Computed values

[vdW-DF-cx] Hf2ZrTiO2 (C2/m) (remark: doubtful: it includes the strain energy of another functional's geometry): mixing energy relative to HfTiO and HfZrO in the P2/m structure = 26.87 meV/atom